Computed values

Vanadium incorporated on the Hf sublattice in Li2HfWO6 (space group R3) (1 in 4) was studied in PW91 (remark: doubtful), where its net magnetic moment of the simulation cell (spin only) equals 1 Bohr magnetons.

Within AM05, a neutral Al monovacancy (VAl) (3-fold site) in dialuminum triselenide (Al2Se3) (space group R3) (30-atom cell) (remark: doubtful) is found to have a net magnetic moment of the simulation cell (spin only) of 0.001 Bohr magnetons and a largest local magnetic moment (spin contribution) of 0.000 Bohr magnetons.

Within PBEsol, a neutral P monovacancy (VP) (next to 1 Ga and 3 In) in In2GaP2Sb (space group P3m1) (24-atom cell) (remark: doubtful: the moment doesn't fit the electron count, so bands are partly filled on this k-mesh) is found to have a net magnetic moment of the simulation cell (spin only) of 0.750 Bohr magnetons and a largest local magnetic moment (spin contribution) of 0.073 Bohr magnetons.

Within rev-vdW-DF2, a neutral W vacancy (next to 6 Se) in W2SSe3 (space group P-3m1) (36-atom cell) (remark: doubtful) is found to have a net magnetic moment of the simulation cell (spin only) of 0.316 Bohr magnetons and a largest local magnetic moment (spin contribution) of 0.034 Bohr magnetons.

A neutral Ti-on-Al antisite in TiRuIrAl (space group P4mm) (32-atom cell) was studied in PBEsol, where its net magnetic moment of the simulation cell (spin only) equals 0.942 Bohr magnetons and its largest local magnetic moment (spin contribution) equals 0.097 Bohr magnetons.

C incorporated on the N sublattice (CN) (site 3 of 4) in Mg2GeSiN4 (space group Pc) (1 in 16) was studied in PBE, where its net magnetic moment of the simulation cell (spin only) equals 0.998 Bohr magnetons and its largest local magnetic moment (spin contribution) equals 0.338 Bohr magnetons.

Ga substituting for W in 2H-WS2 (space group P63/mmc) (under +4.5% of biaxial strain in the (0001) plane, 1 in 8) was studied in PBE (remark: doubtful), where its net magnetic moment of the simulation cell (spin only) equals 0.128 Bohr magnetons and its largest local magnetic moment (spin contribution) equals 0.035 Bohr magnetons.

Within LDA, P substituting for O in NaNO2 (space group Imm2) (1 in 16) is found to have a net magnetic moment of the simulation cell (spin only) of 1 Bohr magnetons and a largest local magnetic moment (spin contribution) of 0.395 Bohr magnetons.

A neutral B monovacancy (VB) in Al3BP4 (space group Cm) (32-atom cell) was studied in PBE+D3(BJ) (remark: doubtful: the moment doesn't fit the electron count, so bands are partly filled on this k-mesh), where its net magnetic moment of the simulation cell (spin only) equals 0.836 Bohr magnetons and its largest local magnetic moment (spin contribution) equals 0.277 Bohr magnetons.

Within PBEsol, a neutral Hf monovacancy (VHf) (site 2 of 2) in Hf3ZrO8 (space group Pmm2) (24-atom cell) (remark: doubtful) is found to have a net magnetic moment of the simulation cell (spin only) of 4 Bohr magnetons.

Within PBEsol, a neutral Bi monovacancy (VBi) in bismuth oxysulphide (Bi2O2S) (space group I4/mmm) (25-atom cell) (remark: doubtful: the moment doesn't fit the electron count, so bands are partly filled on this k-mesh) is found to have a net magnetic moment of the simulation cell (spin only) of 0.564 Bohr magnetons and a largest local magnetic moment (spin contribution) of 0.061 Bohr magnetons.

Within PBEsol+D3(BJ), a neutral Cd monovacancy (VCd) (site 5 of 6) in Cd6S3SeTe2 (space group P3m1) (36-atom cell) (remark: doubtful) is found to have a net magnetic moment of the simulation cell (spin only) of 0.476 Bohr magnetons and a largest local magnetic moment (spin contribution) of 0.047 Bohr magnetons.

A neutral Li vacancy in ferroelectric LiTaO3 (space group R3c) (40-atom cell) was studied in WC, where its net magnetic moment of the simulation cell (spin only) equals 1 Bohr magnetons and its largest local magnetic moment (spin contribution) equals 0.118 Bohr magnetons.

A neutral Si monovacancy (VSi) (site 1 of 2) in HfZrSi2O8 (space group I-4m2) (36-atom cell) was studied in PBEsol, where its net magnetic moment of the simulation cell (spin only) equals 4 Bohr magnetons and its largest local magnetic moment (spin contribution) equals 0.697 Bohr magnetons.

Pb incorporated on the Sb sublattice (PbSb) in schafarzikite-type zinc antimonite (1 in 8) was studied in MS2 (remark: doubtful), where its net magnetic moment of the simulation cell (spin only) equals 1 Bohr magnetons.

Within r2SCAN, Hf incorporated on the La sublattice (HfLa) (site 1 of 3) in Cs3La3Si2I4 (space group Cc) (1 in 6) is found to have a net magnetic moment of the simulation cell (spin only) of 1 Bohr magnetons and a largest local magnetic moment (spin contribution) of 0.165 Bohr magnetons.

Pd incorporated on the Ni sublattice (PdNi) (next to 4 Al and 10 Ni) in Ni3Al2 (space group P4/mmm) (1 in 24) was studied in r2SCAN (remark: doubtful), where its net magnetic moment of the simulation cell (spin only) equals 1.602 Bohr magnetons.

Within PBE, a neutral Ag vacancy in LiAgTa2O6 (space group R3) (40-atom cell) is found to have a net magnetic moment of the simulation cell (spin only) of 1 Bohr magnetons and a largest local magnetic moment (spin contribution) of 0.146 Bohr magnetons.

A neutral Ga antisite on the As site (GaAs) (next to 1 B) in GaBAs2 (space group R3m) (28-atom cell) was studied in PBE, where its net magnetic moment of the simulation cell (spin only) equals 0.092 Bohr magnetons and its largest local magnetic moment (spin contribution) equals 0.009 Bohr magnetons.

Within BLYP, Ga substituting for Sn in α-PbO2-type SnO2 (space group Pbcn) (1 in 8) is found to have a net magnetic moment of the simulation cell (spin only) of 1 Bohr magnetons and a largest local magnetic moment (spin contribution) of 0.259 Bohr magnetons.

Within HSE06, Cd incorporated on the vanadium sublattice (Cd_V) in CrVO3 (space group R3c) (1 in 8) is found to have a net magnetic moment of the simulation cell (spin only) of 11 Bohr magnetons and a largest local magnetic moment (spin contribution) of 2.433 Bohr magnetons.

As incorporated on the Se sublattice (AsSe) in MoSSe (space group P-6m2) (1 in 8) was studied in rVV10 (remark: doubtful: the moment doesn't fit the electron count, so bands are partly filled on this k-mesh), where its net magnetic moment of the simulation cell (spin only) equals 0.859 Bohr magnetons and its largest local magnetic moment (spin contribution) equals 0.094 Bohr magnetons.

Within PBEsol+D3, C incorporated on the N sublattice (CN) in LaN3O6 (space group R3m) (6.67% C) (remark: doubtful) is found to have a net magnetic moment of the simulation cell (spin only) of 0.001 Bohr magnetons and a largest local magnetic moment (spin contribution) of 0.001 Bohr magnetons.

Mn incorporated on the Li sublattice (MnLi) in Li2PNO6 (space group R32) (1 in 8) was studied in PBEsol (remark: doubtful: the moment doesn't fit the electron count, so bands are partly filled on this k-mesh), where its net magnetic moment of the simulation cell (spin only) equals 4.593 Bohr magnetons and its largest local magnetic moment (spin contribution) equals 4.788 Bohr magnetons.

Within PBE, Sn incorporated on the Sb sublattice (SnSb) in In3As2Sb (space group P3m1) (1 in 4) (remark: doubtful: the moment doesn't fit the electron count, so bands are partly filled on this k-mesh) is found to have a net magnetic moment of the simulation cell (spin only) of 0.656 Bohr magnetons and a largest local magnetic moment (spin contribution) of 0.234 Bohr magnetons.

Within PBEsol, Cu substituting for Zn (site 2 of 6) in MgZn3O4 (space group Pm) (1 in 12) is found to have a net magnetic moment of the simulation cell (spin only) of 0.999 Bohr magnetons and a largest local magnetic moment (spin contribution) of 0.558 Bohr magnetons.

Within r2SCAN, Al substituting for Co in Na2CoSnO4 (space group C2/m) (1 in 4) is found to have a net magnetic moment of the simulation cell (spin only) of 8.074 Bohr magnetons and a largest local magnetic moment (spin contribution) of 2.388 Bohr magnetons.

A neutral Ta antisite on the Li site (TaLi) (site 2 of 2) in Li2TaNbO6 (space group R3) (40-atom cell) was studied in PBEsol, where its net magnetic moment of the simulation cell (spin only) equals 2 Bohr magnetons and its largest local magnetic moment (spin contribution) equals 0.484 Bohr magnetons.

Ga incorporated on the Sn sublattice (GaSn) in SnPS3 (space group R-3) (1 in 6) was studied in r2SCAN+rVV10, where its net magnetic moment of the simulation cell (spin only) equals 1 Bohr magnetons and its largest local magnetic moment (spin contribution) equals 0.302 Bohr magnetons.

A neutral Al antisite on the P site (AlP) in zinc-blende aluminum monophosphide (space group F-43m) (54-atom cell) was studied in revPBE, where its net magnetic moment of the simulation cell (spin only) equals 1.998 Bohr magnetons and its largest local magnetic moment (spin contribution) equals 0.177 Bohr magnetons.

A neutral Al vacancy (next to 2 As and 2 P) in In2Al2P3As (space group Amm2) (32-atom cell) was studied in PBE (remark: doubtful), where its net magnetic moment of the simulation cell (spin only) equals 1.03 Bohr magnetons and its largest local magnetic moment (spin contribution) equals 0.109 Bohr magnetons.

Within B3LYP, C substituting for N (site 2 of 4) in α-Si3N4 (space group P31c) (1 in 16) (remark: doubtful) is found to have a net magnetic moment of the simulation cell (spin only) of 0.000 Bohr magnetons and a largest local magnetic moment (spin contribution) of 0.000 Bohr magnetons.